Calculated properties

crystal	system	theory	remark	forward activation barrier from the adsorbed reactant [eV]	reverse activation energy relative to the separately adsorbed products [eV]
N$_2$H$_4$ decomposition (N$_2$H$_4$* → 2 NH$_2$*) on Ru(10$\bar{1}$5) predosed with 1.8 EtCp per nm²	1.69 nm² of surface per periodic cell	rev-vdW-DF2	this method missed its lab check on clean surfaces' barriers	0.20	2.89